r2SCAN+rVV10 with HSE06 band edges predicts that a TbTe(100) (Fm3̄m)/AgCl(100) (Fm3̄m) Schottky contact (remark: this method failed a lab check: a barrier's change between two metals on one substrate; 4f levels left out) has an n-type barrier height of 0.65 eV and a p-type barrier height of 1.71 eV.
r2SCAN meta-GGA gives an Y contact on SiGe(001) an interface energy E_int of -2.07 J m-2.